Computed values

r²SCAN shifted to the HSE06 gap gives Li4SnSb2 (R-3m) a calculated absorption threshold measured from the band-gap energy of 0.35 eV, an energy at which direct absorption first reaches 10 per micrometre of 1.26 eV, an absorption coefficient at 589 nm from direct transitions of 72 per μm and a theoretical maximum power conversion efficiency of a 0.5 μm thick solar cell from direct absorption of 20.1 %.

r2SCAN meta-GGA predicts that LuNi2Be3 (P6/mmm) has a width of the hyperbolic region of 0.00 eV and an interband ε_2 averaged over 800–2500 nm of 34.

r²SCAN+U gives Ni2Mn3V(PO4)6 (P1) an average Bader volume of Ni of 10.3 Å³, an average Bader volume of Mn of 7.3 Å³, an average Bader volume of V of 6.7 Å³, an average Bader volume of P of 2.8 Å³ and an average Bader volume of O of 14.6 Å³.

r2SCAN meta-GGA predicts that Y3Ru2Sn3 (C2/m) has a real dielectric function ε_1(633 nm) of 0.65 and an imaginary permittivity ε″ at 633 nm of 20.

r²SCAN+rVV10 predicts that C14H8CuN6O2 (P-1) has an average electron effective mass of 6.40 m₀.

r2SCAN meta-GGA gives Sc2NiGe (P2_1/m) a cell volume per atom of 17.8 Å³/atom.

r²SCAN+U predicts that LaV(PO4)2 (C2) has a La 5d PDOS per atom integrated over occupied states of 1.0, a centroid of the occupied La 5d PDOS (E_VBM = 0) of -4.97 eV, a La 4f PDOS per atom integrated over occupied states of 0.2, a centroid of the occupied La 4f PDOS (E_VBM = 0) of -3.77 eV, a V 3d PDOS per atom integrated over occupied states of 3.1 and a centroid of the occupied V 3d PDOS (E_VBM = 0) of -2.26 eV.

HSE06 hybrid DFT gives Li4SrP2 (R-3m) a calculated direct band gap of 2.47 eV and a calculated band gap with SOC of 1.64 eV.

r2SCAN meta-GGA gives Hf4AuC2Sb (P-6m2) a ρλ product along the least favorable axis of 17.2 ×10⁻¹⁶ Ω m².

r²SCAN+rVV10 predicts that K3HPo (Pm-3m) has a distance to the convex hull of 0.0 meV/atom, a cohesive energy (E_coh) of 2.32 eV per atom, a calculated density of 3.50 g/cm³ and a heat of formation with spin-orbit effects included of -0.766 eV per atom.

r2SCAN meta-GGA gives Pt5AgZn4 (P4/mmm) an imaginary part of the interband dielectric function at 0.5 eV of 28, an imaginary part of the interband dielectric function at 0.75 eV of 22, an imaginary part of the interband dielectric function at 1 eV of 19, an imaginary part of the interband dielectric function at 1.25 eV of 16, an imaginary part of the interband dielectric function at 1.5 eV of 16 and an imaginary part of the interband dielectric function at 2 eV of 14.

r2SCAN meta-GGA predicts that BaIn2Sn2 (I4/mmm) has an interband ε_2 averaged over 800–2500 nm of 11.

r²SCAN+rVV10 gives C26H20Mn2N4O12P2 (P-1) a density of states effective mass for electrons of 4.2 m₀, an effective density of states in the conduction band at 300 K of 2.1e+20 cm⁻³, a CB1–CB2 separation within the CBM spin channel of 0.29 eV, an effective hole mass for density of states calculations of 20 m₀, an effective density of states for holes at T = 300 K of 2.3e+21 cm⁻³ and an E(VB) − E(VB−1) in the spin channel of the valence-band maximum of 0.25 eV.

r2SCAN meta-GGA gives Sr5LaAg6 (Immm) an average Bader volume of Sr of 21.3 Å³, an average Bader volume of La of 25.6 Å³ and an average Bader volume of Ag of 36.3 Å³.

r2SCAN meta-GGA predicts that CsK2AuO2 (Pnma) has a bulk modulus B of 29 GPa.

r2SCAN meta-GGA gives HfTi6Sn (Amm2) a Hf 5d PDOS per atom integrated over occupied states of 3.2, a Hf 5d-band center vs. E_F (occupied states) of -1.48 eV, a Ti 3d PDOS per atom integrated over occupied states of 2.9, a Ti 3d-band center vs. E_F (occupied states) of -1.24 eV, a Sn 5s PDOS per atom integrated over occupied states of 1.4 and a Sn 5s-band center vs. E_F (occupied states) of -8.21 eV.